GGA-PBE predicts that a sheet of In2TeSe (-1% biaxial strain in its plane) (remark: doubtful) has an IP of 5.34 eV.
GGA-PBEsol gives Al2GaBN4 (space group Pm) an electron effective mass m* of 0.34 m₀.